Simulation summary

- potassium lithium uranium sulfide (K2Li2US4) [C2/m, no. 12]: r2SCAN E_VBM − E_VBM(opposite spin) 1.54 eV
- Sr3Fe(CN)3 [P-3, no. 147]: r2SCAN E_VBM − E_VBM(opposite spin) 0.19 eV, onset of opposite-spin states above the bottom of the conduction band 1.03 eV
- Pu2N2Se [P-3m1, no. 164]: r2SCAN E_VBM − E_VBM(opposite spin) 1.06 eV, onset of opposite-spin states above the bottom of the conduction band 0.74 eV
- Tl2VCl6 [I4/mmm]: r2SCAN+U+rVV10 E_VBM − E_VBM(opposite spin) 0.29 eV, onset of opposite-spin states above the bottom of the conduction band 0.81 eV